Simulation summary

1. Ti3Nb2N5 (R-3m): GGA-PBEsol density of states within about 0.2 eV of the Fermi level 0.406 states/eV per atom
2. monoclinic GeSi2O6 (C2): GGA-PBEsol mean distance from the Ge site to its 4 nearest neighbours 1.740 Å